First-principles data

Crystal, Space group, Functional, Remark, Result
Sc3As2S, "P63/mmc, No. 194", WC, doubtful: it includes the strain energy of another functional's geometry, enthalpy of formation -1.7 eV per atom
Mg2InVO6, "R3, No. 146", evGW0@r²SCAN, -, calculated direct band gap 4.112 eV